Calculated properties

Formula; System; Theory; Remark; Result
clean Si(111)-(2×2) adatom–rest-atom surface; Cl atom (bonded to Si of the surface) of reacted MoO2Cl2 (split into ClMoO2 (on Si) and Cl (on Si)), surface coverage 0.65 nm⁻²; r2SCAN ΔSCF on r2SCAN+rVV10 geometries; "not checked against measurements; the real surface's full reconstruction is left out; other products may be lower; less sure, as electrons probably drifted into a level that the hole pulls down"; "Cl 2p3/2 BE shift (reference: Cl attached to Mo in MoO₂Cl₂ vapor) -2.68 eV; screening contribution to the Cl 2p3/2 binding energy shift with respect to Cl bound to Mo in gaseous MoO₂Cl₂ -1.81 eV"
amorphous In-Ga-Zn oxide (In:Ga:Zn = 1:1:4); O atom (bonded to 1 Ga and 2 Zn at 1.82 to 1.96 Å), defect-free, quenched sample 6; r2SCAN with semicore states; "such values missed their lab check; a learned potential made the glass"; NQCC C_Q for ¹⁷O 4.39 MHz
gas-phase dissociative electron attachment e⁻ + LaCl3(NHMe2) → LaCl2(NHMe2)⁻ + Cl; -; CCSD(T)//ωB97X-D3(BJ); "not checked against measurements; spin-contaminated"; thermochemical threshold at 0 K 4.78 eV
otherwise H-terminated Ge(001)-(2×1); "reaction Si2H5* + H* → SiH2* + SiH4(g) (elimination from an adsorbed fragment; the group's SiH3 leaves with the other site's H, and its Si atom bonds to that site) at the two atoms of one dimer (Ge-Si2H5 and Ge-H), slab model with a 2.56 nm² lateral cell"; transition-state theory on RPBE//r2SCAN+rVV10; "not checked against measurements; a lower path may exist; a spin crossing wasn't calculated"; "lg(k/s⁻¹) at 300 °C -4.3; lg(k/s⁻¹) at 400 °C -1.5; lg(k/s⁻¹) at 500 °C 0.5"